DFT results

CuGaS2 (Pmn21), neutral missing S atom (VS) (next to 1 Cu and 3 Ga), calculated in a cell of 32 atoms by LDA → mean density of states in a window of roughly ±0.4 eV centred on E_F 0.222 states/eV per atom
Cu by AM05 → mean density of states in a window of roughly ±0.4 eV centred on E_F 0.319 states/eV per atom
KFe2As2 (I4/mmm) by LDA → mean density of states in a window of roughly ±0.4 eV centred on E_F 0.788 states/eV per atom, spin polarization near the Fermi level -56.84 %, largest on-site spin moment 0.923 μB
B1 TiC, Bi dopant on a Ti site (BiTi), on 1 of 16 sublattice sites by PBEsol → mean density of states in a window of roughly ±0.4 eV centred on E_F 0.226 states/eV per atom
HfZrTiN3 (Imm2), neutral missing N atom (VN) (site 3 of 3), calculated in a cell of 30 atoms by PBE → mean density of states in a window of roughly ±0.4 eV centred on E_F 0.385 states/eV per atom
WIrO4 (Cmmm), neutral interstitial H (H_i), calculated in a cell of 24 atoms by PBE → mean density of states in a window of roughly ±0.4 eV centred on E_F 0.272 states/eV per atom
1T-TiSe2 (P-3m1), Nb dopant on a Ti site (NbTi), -3.6% (0001) epitaxial strain, dopant fraction 1/9 by r2SCAN → mean density of states in a window of roughly ±0.4 eV centred on E_F 0.327 states/eV per atom
Fe3Co4Ni5 (Pm), Au dopant on a Ni site (AuNi) (site 5 of 5), doped with 20% gold by PBE → mean density of states in a window of roughly ±0.4 eV centred on E_F 0.807 states/eV per atom, spin polarization near the Fermi level -57.42 %, total magnetic moment per cell 17.17 μB, largest on-site spin moment 2.778 μB
WC-type NbN, neutral interstitial B (B_i), calculated in a cell of 36 atoms by rev-vdW-DF2 (remark: doubtful) → mean density of states in a window of roughly ±0.4 eV centred on E_F 0.193 states/eV per atom
TaTi7Si8 (Pmmm) by PBEsol → mean density of states in a window of roughly ±0.4 eV centred on E_F 0.594 states/eV per atom
SnPtSe4 (P-3m1), Cl substituting for Se (next to 3 Sn), 1 in 16 by LDA → mean density of states in a window of roughly ±0.4 eV centred on E_F 0.276 states/eV per atom
Mg5Pb (R32) by PBE+D3(BJ) (remark: doubtful) → mean density of states in a window of roughly ±0.4 eV centred on E_F 0.473 states/eV per atom
TaNb2C3 (I4/mmm), neutral C vacancy (next to 2 Nb and 4 Ta), 30-atom cell by r2SCAN → mean density of states in a window of roughly ±0.4 eV centred on E_F 0.361 states/eV per atom
NbSn2S3Se3 (P3m1) by PBE+D3(BJ) → mean density of states in a window of roughly ±0.4 eV centred on E_F 0.235 states/eV per atom
MgCuPI (Pmm2), Te substituting for P, 25% Te by PBE (remark: doubtful) → mean density of states in a window of roughly ±0.4 eV centred on E_F 0.277 states/eV per atom
MoN (P31c), O dopant on a N site (ON) (site 2 of 2), on 1 of 16 sublattice sites by LDA → mean density of states in a window of roughly ±0.4 eV centred on E_F 0.373 states/eV per atom
Sn2Si3C2Ge3 (P1), N dopant on a C site (NC) (next to 1 Si), on 1 of 6 sublattice sites by PBE → mean density of states in a window of roughly ±0.4 eV centred on E_F 0.159 states/eV per atom
ordered NbAs0.25P0.75 (C2) by rSCAN (remark: doubtful: the average over energy may be far from the value at the Fermi level itself, and can even change the other way) → mean density of states in a window of roughly ±0.4 eV centred on E_F 0.239 states/eV per atom
AgAl (P-6m2), neutral Al-on-Ag antisite defect (AlAg), calculated in a cell of 36 atoms by LDA → mean density of states in a window of roughly ±0.4 eV centred on E_F 0.294 states/eV per atom
TaWS3Te (P3m1), neutral missing S atom (VS) (site 2 of 3), calculated in a cell of 24 atoms by LDA (remark: doubtful) → mean density of states in a window of roughly ±0.4 eV centred on E_F 0.410 states/eV per atom
CoNi3Si8 (Pmmm) by PBE (remark: doubtful) → mean density of states in a window of roughly ±0.4 eV centred on E_F 0.190 states/eV per atom
Ge3C (P3m1) by AM05 → mean density of states in a window of roughly ±0.4 eV centred on E_F 0.148 states/eV per atom
tetragonal WSi2 (I4/mmm), Nb dopant on a W site (NbW), -2.4% (001) epitaxial strain, dopant fraction 1/9 by PBEsol → mean density of states in a window of roughly ±0.4 eV centred on E_F 0.183 states/eV per atom
RhO2 (P42/mnm) by PBE → mean density of states in a window of roughly ±0.4 eV centred on E_F 0.596 states/eV per atom, ħω_p (directional average) 3.582 eV, ab-plane unscreened plasma frequency 3.733 eV, c-axis Drude plasma frequency 3.258 eV, direction-averaged ρλ 11.31 10⁻¹⁶ Ω m², ab-plane ρ × λ 10.94 10⁻¹⁶ Ω m²
CuZnSTe (R3m) by r2SCAN → mean density of states in a window of roughly ±0.4 eV centred on E_F 0.374 states/eV per atom
WIr3O8 (Immm), neutral N interstitial, 24-atom cell by TPSS → mean density of states in a window of roughly ±0.4 eV centred on E_F 0.368 states/eV per atom
TaWS4 (P-6m2) by SCAN → mean density of states in a window of roughly ±0.4 eV centred on E_F 0.320 states/eV per atom
NbPt2Si3 (Pmc21) by PBE → mean density of states in a window of roughly ±0.4 eV centred on E_F 0.305 states/eV per atom
Ru3Pt5 (C2/m), neutral Ru-on-Pt antisite defect (RuPt) (next to 7 Pt and 5 Ru), calculated in a cell of 24 atoms by optB88-vdW → mean density of states in a window of roughly ±0.4 eV centred on E_F 1.059 states/eV per atom
B1 HfC by revPBE → mean density of states in a window of roughly ±0.4 eV centred on E_F 0.139 states/eV per atom
TiAu4 (C2/m), Mo dopant on a Ti site (MoTi), on 1 of 6 sublattice sites by r2SCAN → mean density of states in a window of roughly ±0.4 eV centred on E_F 0.506 states/eV per atom, spin polarization near the Fermi level 22.35 %, total magnetic moment per cell 3.335 μB, largest on-site spin moment 2.219 μB
CoNi2S4 (Fddd), Al dopant on a Co site (AlCo), on 1 of 4 sublattice sites by optB88-vdW → mean density of states in a window of roughly ±0.4 eV centred on E_F 0.542 states/eV per atom